Computed values

amorphous SiO2 with 4.1 OH per nm², band of the Si-O stretch of OH bonded to Si (the lower in wavenumber of 2 such; 2 modes per cell) at the reacting site after the step O-H* + SiMe3(OMe) → O-SiMe2(OMe)* + CH4, 1.5 nm² cell
functional: rev-vdW-DF2
remark: not checked against measurements; one small patch, and a learned potential made the glass; the product may have lower forms
infrared intensity (per cell, field normal to the surface): 27 km/mol

a-In–Ga–Zn–O with cation ratio In:Ga:Zn = 2:1:1, In atom (bonded to 5 O at 2.07 to 2.22 Å), defect-free, quenched sample 8
functional: LAK on r²SCAN geometries
remark: such values missed their lab check, which had only other elements; a learned potential made the glass
quadrupole coupling C_Q of ¹¹⁵In: 168 MHz

(101̄0) face of AlN, otherwise bare, reaction OH* + H* → O* + H2(g) (elimination from an adsorbed fragment; the group's H leaves with the other site's H, and its O atom bonds to that site) at two bonded surface atoms (Al-OH and N-H), 1.23 nm² cell
functional: transition-state theory on rev-vdW-DF2//r²SCAN+rVV10
remark: not checked against measurements; its electronic state is in doubt
log10 of the rate constant of crossing the barrier in s⁻¹ (1100 °C): -3.0
log10 of the rate constant of crossing the barrier in s⁻¹ (1350 °C): -0.6
log10 of the rate constant of crossing the barrier in s⁻¹ (1600 °C): 1.2

rhombohedral Bi2Se3 (R-3m), Nb on Bi's site
functional: DD-RSH-CAM
remark: spin-orbit coupling matters here, and is left out; less sure for a partly filled d or f shell; this method missed its lab check
transition level above valence band (+2/+1): 0.52 eV
transition level below conduction band (+2/+1): 0.23 eV

H-terminated Si(100)-(2×1) with one H per dimer atom, reaction Si-H* + Ge(NMe2)4 → Si-Ge(NMe2)3* + HNMe2 (ligand exchange on a hydrogen-ended surface), 1.18 nm² cell
functional: r²SCAN+rVV10
remark: not checked against measurements
adsorption energy before reaction (negative if bound): -0.67 eV
reaction energy (from the separated reactants to the separated products): -0.74 eV
reaction energy (from the separated reactants to the adsorbed products, before desorption): -1.08 eV
desorption energy of the gaseous product: 0.35 eV

molybdenum monocarbide (P6̄m2, No. 187), Li solute, rich limits set by the pure elements or spontaneous vacancies, ignoring other compounds
functional: RPBE on r²SCAN geometries
remark: the same calculation in r2SCAN missed its lab check
equilibrium activation energy of diffusion by Mo vacancies, from its most stable site (Mo-rich): 8.61 eV
equilibrium activation energy of diffusion by Mo vacancies, from its most stable site (C-rich): 7.87 eV

the reaction COH* → OH* + C* on Si-terminated HfSi(210) (axes b < c < a)
functional: optB88-vdW//rev-vdW-DF2
remark: the same calculation in rev-vdW-DF2 missed its lab check
activation barrier from the adsorbed reactant: 0.58 eV

dissociation SiCl₄* → SiCl₃* + Cl* on the Ni-terminated δ-Ni₂Si(100) surface (axis setting b < a < c) precovered with 22.9 Ni atoms per nm², 1.05 nm² cell
functional: RPBE//rev-vdW-DF2
remark: the saddle is mainly another motion than the bond's breaking; further bonds break past the saddle; the reactant is unbound in this method, so this means little
activation barrier from the adsorbed reactant: 0.26 eV